{"formula": "Q³ α-cristobalite SiO2(101) surface (4.9 SiOH nm⁻²)", "case": "band of the Si-O stretch of O bonded to Ge and Si (mixed with the bend of OH bonded to Ge; Ge-O stretch of O bonded to Ge and Si; 2 modes per cell) at the reacting site before the step Ge-O-H* + Hf(NMe2)4 → Ge-O-Hf(NMe2)3* + HNMe2 (earlier: GeCl4 binds at O-H and loses Cl as HCl, then H2O replaces the grafted group's Cl with OH, releasing HCl (three times)), lateral cell size 1.6 nm²", "xc": "PBEsol", "remark": "not checked against measurements; rough, from few k-points", "infrared intensity (per cell, summed over both in-plane directions) [km/mol]": 330}